Simulation summary

formula & symmetry & system & theory & remark & result \\
\hline
WMoS3Se & Cm & - & PBE+D3(BJ) & - & directionally averaged hole effective mass (harmonic mean) 0.720 m₀ \\
MoSe6Te2W3 & - & free-standing 2D crystal & GGA-PBE & - & directionally averaged hole effective mass (harmonic mean) 0.488 m₀ \\
AlAsIn5P5 & P1, #1 & - & GGA-PBE & - & directionally averaged hole effective mass (harmonic mean) 0.172 m₀; mixing energy relative to In6P5As and Al6P5As in the R3 structure 5.613 meV/atom \\
InGa3Al2P6 & C2 & - & r2SCAN+D3(BJ)-ATM & - & directionally averaged hole effective mass (harmonic mean) 0.272 m₀ \\
Ba4TiSn3O12 & Im-3m & - & GGA-PBEsol & doubtful & directionally averaged hole effective mass (harmonic mean) 1.045 m₀ \\
BaSrHf2O6 & Fm-3m & - & r²SCAN & doubtful & directionally averaged hole effective mass (harmonic mean) 1.257 m₀ \\
HfSe6Zr2 & R-3, #148 & free-standing 2D crystal, 4L & r2SCAN+D3(BJ) & - & directionally averaged hole effective mass (harmonic mean) 0.209 m₀ \\
GaInS2 & R3m, #160 & free-standing 2D crystal, 4L & LDA & - & directionally averaged hole effective mass (harmonic mean) 3.099 m₀ \\
Cd6S5Te & P1 & - & MS2 & doubtful & directionally averaged hole effective mass (harmonic mean) 0.380 m₀ \\
Cu2WP2Cl2 & Fmm2 & - & PBE+D3(BJ) & doubtful: the gap is so narrow that the bands may be inverted & directionally averaged hole effective mass (harmonic mean) 0.785 m₀ \\
AgAlO2 (silver aluminate) & P6_3/mmc, #194 & - & GGA-PBEsol & doubtful & directionally averaged hole effective mass (harmonic mean) 2.035 m₀ \\
AlAs3GaIn & P1, #1 & - & PBEsol+D3(BJ) & - & directionally averaged hole effective mass (harmonic mean) 0.115 m₀ \\